DFT results

We ran r2SCAN+rVV10 on F4̄3m ZnTe(100) covered by I4̄2m Cu₂CdSiTe₄(001) and found that its ideal work of separation (W_sep) is 0.914 J/m2, its shortest distance across the interface is 2.54 Å and its interface dipole is -0.676 eV.

We ran r2SCAN+rVV10 on Fd3̄m Si(110) covered by R3̄m TlErS₂(0001) and found that its ideal work of separation (W_sep) is 0.757 J/m2, its shortest distance across the interface is 2.73 Å and its interface dipole is -0.933 eV.

When the NiTe₂/single-layer antimonene junction is calculated with r2SCAN+rVV10 with HSE06 band edges (remark: this method failed a lab check: a barrier's change between two contacts, against spectra), the n-type Schottky barrier height is 0.834 eV and the p-type Schottky barrier height is 0.635 eV.

When Ti₆ZnIn (#187) is calculated with r2SCAN, the enthalpy of formation is -0.12 eV/atom.